Crystal  Symmetry  System  Functional  Formation enthalpy [eV]
CoTi4(PO4)6  R-3  neutral V_O center, O-rich chemical potentials  r²SCAN+U  4.57
PrCuS2  P21/c  neutral V_S center, S-rich chemical potentials  r2SCAN meta-GGA  3.55